In-Ga-O in the amorphous phase (In:Ga at. ratio 1:2), O atom (neighbours Ga at 1.88 Å (which has 4 O), Ga at 1.90 Å (4 O), Ga at 1.91 Å (4 O); 2.08 Å from the defect) at an O vacancy (charge +2; the missing O was bonded to 3 Ga; nearest metals Ga at 2.0 Å, Ga at 2.1 Å, Ga at 2.2 Å, In at 3.2 Å and Ga at 3.7 Å) by r2SCAN with a full core hole (remark: such values missed their lab check; a learned potential made the glass; includes a lasting rearrangement of the glass) => shift of the onset of the O K-edge absorption (relative to the same atom without the defect) 0.49 eV, shift of the centroid of the O K-edge absorption (relative to the same atom without the defect) 0.03 eV
In-Ga-O in the amorphous phase (In:Ga at. ratio 2:1), O atom (neighbours Ga at 1.86 Å (which has 4 O), In at 2.11 Å (5 O), In at 2.11 Å (6 O); 2.78 Å from the defect) at an O vacancy (charge +2; the missing O was bonded to 3 In and 1 Ga; nearest metals In at 2.4 Å, Ga at 2.5 Å, In at 2.5 Å, In at 2.6 Å and Ga at 3.3 Å) by r2SCAN with a full core hole (remark: such values missed their lab check; a learned potential made the glass; includes a lasting rearrangement of the glass) => shift of the onset of the O K-edge absorption (relative to the same atom without the defect) -0.12 eV, shift of the centroid of the O K-edge absorption (relative to the same atom without the defect) 0.10 eV
Ga-Zn-O in the amorphous phase (Ga:Zn at. ratio 2:1), O atom (neighbours Ga at 1.85 Å (which has 4 O), Ga at 1.87 Å (3 O), Zn at 2.17 Å (6 O); 2.92 Å from the defect) at an O vacancy (charge 0; the missing O was bonded to 2 Ga and 1 Zn; nearest metals Ga at 1.5 Å, Ga at 1.7 Å, Zn at 2.2 Å, Ga at 3.2 Å and Ga at 3.3 Å) by r2SCAN with half a core hole (remark: such values missed their lab check; a learned potential made the glass) => shift of the onset of the O K-edge absorption (relative to the same atom without the defect) -1.28 eV, shift of the centroid of the O K-edge absorption (relative to the same atom without the defect) 0.05 eV